Calculated properties

| compound | symmetry | method | result |
|---|---|---|---|
| BaPbSi | Pmn21, no. 31 | r²SCAN | net magnetic moment μ 0.00 Bohr magnetons per atom |
| AuSbTe | P212121, no. 19 | r²SCAN+rVV10 | formation energy -0.08 eV atom⁻¹ |
| Cu3ZnS8 | R-3, no. 148 | r²SCAN | formation energy -0.26 eV atom⁻¹ |
| LiSiP3 | P-421m, no. 113 | HSE | net magnetic moment μ 0.00 Bohr magnetons per atom |
| Zn13Sb8As2 | C2 | r²SCAN | mean atomic volume 22.7 A^3/atom |
| KInSnP2 | R3m, no. 160 | the RPA on the rivals' mixture (on r²SCAN's orbitals) | RPA energy with respect to decomposition products 42 meV atom⁻¹ |
| NiTiTe3 | R-3 | r²SCAN | spin polarization P of the electric current (P < 0 for minority spin) -33 %; ω_p,min over all directions 1.49 eV; ω_p (maximum over directions) 1.75 eV; resistivity × mean free path (ρλ) 61.6 10⁻¹⁶ Ω m²; resistivity times electron mean free path along the axis where the product is smallest 49.8 10⁻¹⁶ Ω m²; resistivity × electron MFP, worst axis 69.8 10⁻¹⁶ Ω m² |
| PrTiN2 | Pmmn | r²SCAN | G 97 GPa; elastic modulus (E) 245 GPa |